Calculated properties

When Eu2AmMoO6 (P-1) is calculated with r2SCAN+U, the volume is 14.2 Å³/atom.